low-cristobalite SiO2 (101) facet terminated by single silanols at 4.9/nm², N atom (in C6H17HfN2O; bonded to 2 C and Hf; one of 2 alike) of the adsorbed product of the step O-Hf(NEtMe)3* + H2O → O-Hf(NEtMe)2(OH)* + HNEtMe (earlier: Hf(NEtMe)4 binds at O-H and loses NEtMe as HNEtMe), coverage = 0.61/nm2
functional: r²SCAN ΔSCF on r²SCAN+rVV10 geometries
remark: not checked against measurements; the product may have lower forms
core-level N 1s binding-energy shift (relative to N bonded to 2 C and Hf in gaseous Hf(NEtMe)4): -0.05 eV
initial-state part of the N 1s shift (relative to N bonded to 2 C and Hf in gaseous Hf(NEtMe)4): 0.37 eV
final-state (screening) part of the N 1s shift (relative to N bonded to 2 C and Hf in gaseous Hf(NEtMe)4): -0.42 eV